Simulation summary

Calculations on AgPd2B (space group R-3m) with r2SCAN meta-GGA (remark: metallic, and in good metals electrons carry most of the heat) yield a bulk over shear modulus of 3.48, a longitudinal sound speed of 4.31 km/s, a transverse sound speed of 1.97 km/s, a mean sound speed of 2.22 km/s, a Debye temperature of 273 K and a minimum lattice thermal conductivity of 0.79 W/(m K). Calculations on ordered Rb0.5Li0.5SmS2 (space group Cmcm) with r2SCAN+rVV10 yield a distance to the next valence band of 0.00 eV. With r2SCAN+rVV10, we obtain for C18H15Cl6NO5 (space group P1) an elastic constant (C11) of 21.0 GPa, an elastic constant (C12) of 10.4 GPa, an elastic constant (C13) of 10.4 GPa, an elastic constant (C22) of 17.0 GPa, an elastic constant (C23) of 6.0 GPa and an elastic constant (C33) of 25.9 GPa. Calculations on SrCaAgIn (space group F-43m) with r2SCAN meta-GGA yield a colour CIELAB (L*) of 72, a colour CIELAB (a*) of -8, a colour CIELAB (b*) of -8 and a colour CIELAB (C*) of 11.